## Pt2Ag [P-3m1], (0001) surface, 14.0 Å film
HISS results
work function φ: 6.00 eV

## SrMg5In6, (010) film, about 7 Å thick ({110} on the underlying tetragonal axes), with Ga for the outermost In
HSE06 results
work function φ: 3.77 eV

## ScCaSe₂ (112̄0) surface [R3̄m], d_slab = 3.9 Å
HSE06 results
work function φ: 2.59 eV

## CoCaSi (100) surface [P4/nmm], d_slab = 13.5 Å
HSE06 results
work function φ: 3.50 eV

## PtFeHf₄ (101) surface [P4/mcc], d_slab = 6.3 Å
HSE06 results
work function φ: 3.90 eV

## AgSrBa₂ (010) surface [Pnma], d_slab = 11.1 Å
r2SCAN results
work function φ: 2.33 eV

## ordered In₀.₆Al₀.₄As₀.₈Sb₀.₂ (010) surface [Imm2], d_slab = 6.4 Å
PBEsol+D3 results
remark: doubtful
work function φ: 4.67 eV

## Al₅CoRh₄ (101) surface [P4/mmm], d_slab = 11.6 Å
r2SCAN results
work function φ: 3.88 eV

## Pd₂GdSi (100) surface [Pnma], d_slab = 11.0 Å
HISS results
work function φ: 4.44 eV

## Pd₂Ge₃ (001) surface [Pnma], d_slab = 6.3 Å
HSE06 results
work function φ: 4.44 eV

## α-VIr [Cmmm], (100) surface, 11.5 Å film
r2SCAN results
work function φ: 4.66 eV

## Ga₂IrSc, (110)-oriented slab, with a thickness of about 8 Å, orientation given in the ordered crystal's own axes
HSE06 results
work function φ: 3.54 eV

## In₅Sr (101̄0) surface [P6/mmm], d_slab = 9.0 Å
r2SCAN+SOC results
work function φ: 3.89 eV

## Fe₂Tb₂CSi₂ (010) surface [C2/m], d_slab = 3.9 Å
PBEsol results
work function φ: 3.84 eV

## Co₃Zr₂Hf (101̄0) surface [P3̄m1], d_slab = 11.5 Å
HISS results
remark: doubtful
work function φ: 3.59 eV

## Al₄RhY₂Ge₂ (100) surface [I4/mmm], d_slab = 4.2 Å
PBEsol results
work function φ: 3.94 eV

## Ni₂MoTi₃ (110) surface [P4/mmm], d_slab = 6.6 Å
HSE06 results
work function φ: 4.33 eV

## AlFe₅Mn₂ (100) surface [I4/mmm], d_slab = 7.7 Å
PBEsol results
work function φ: 4.91 eV

## Pd₅ZrCa₄ (110) surface [P4/mmm], d_slab = 9.7 Å
HSE06 results
work function φ: 3.12 eV

## ZnNiHfMg (110) surface [F4̄3m], d_slab = 11.1 Å
LDA results
work function φ: 4.26 eV

## Cu₃Pd₃Pt (101̄1) surface [R3̄], d_slab = 11.0 Å
r2SCAN+D3(BJ) results
work function φ: 4.89 eV

## Bi₄Rh₂Mg (101̄1) surface [R3̄m], d_slab = 11.6 Å
HISS results
work function φ: 4.23 eV

## ordered ScPtGa₁.₅Al₀.₅ (010) surface [Cm], d_slab = 10.5 Å
r2SCAN results
work function φ: 4.45 eV

## Mo₂NbSe₄Te₂, neutral vacant tellurium site in a sheet, 27-atom supercell
r2SCAN results
work function φ: 5.33 eV